Within r2SCAN molecular dynamics, the recoil ejection of SiHCl2 from the surface of Si(111):H (1 H per top Si) + 5.2 HCl/nm² (kick along the outward normal to the group SiHCl2 as a whole, which has 1 Si-Si bond to the surface and whose Si lies 2.82 Å below the highest atom, 1.15 nm² cell at 0 K) (remark: not checked against measurements) is found to have an outward kinetic energy left to the SiHCl2 once it has escaped (estimated after a recoil of 4.954 eV) of 0.07 eV, an outward kinetic energy left to the SiHCl2 once it has escaped (estimated after a recoil of 5.226 eV) of 0.24 eV and an outward kinetic energy left to the SiHCl2 once it has escaped (estimated after a recoil of 5.513 eV) of 0.54 eV.